DFT results

compound & symmetry & theory & result \\
\hline
CmSb$_3$S$_6$ & P2$_1$/m, monoclinic & r2SCAN+rVV10 & electrons per atom (filled shells, Cm 6d) 1.9; electrons per atom (filled shells, Cm 5f) 7.1; band centre from the valence band top (filled shells, Cm 5f) -2.68 eV; electrons per atom (filled shells, Sb 5s) 1.9; band centre from the valence band top (filled shells, Sb 5s) -8.36 eV; electrons per atom (filled shells, Sb 5p) 2.4 \\
CrCoAs & Pnma & DFT (r2SCAN) & electrons per atom (filled shells, As 4p) 3.9; band centre from the Fermi level (filled shells, As 4p) -5.16 eV \\
Ca$_4$In$_3$ & R-3, rhombohedral & DFT (r2SCAN) & electrons per atom (filled shells, In 5s) 1.6; band centre from the Fermi level (filled shells, In 5s) -5.20 eV; electrons per atom (filled shells, In 5p) 3.0; band centre from the Fermi level (filled shells, In 5p) -1.34 eV \\
Y$_6$Mg$_{23}$As & Fm-3m, cubic & DFT (r2SCAN) & electrons per atom (filled shells, Y 4d) 2.6; band centre from the Fermi level (filled shells, Y 4d) -1.39 eV; electrons per atom (filled shells, As 4s) 1.5; band centre from the Fermi level (filled shells, As 4s) -11.15 eV; electrons per atom (filled shells, As 4p) 4.0; band centre from the Fermi level (filled shells, As 4p) -3.15 eV \\